| compound | symmetry | functional | shear modulus [GPa] | Young's modulus [GPa] |
|---|---|---|---|---|
| orthorhombic La2PdCu3 intermetallic | Imm2 | DFT (r2SCAN) | 14 | 40 |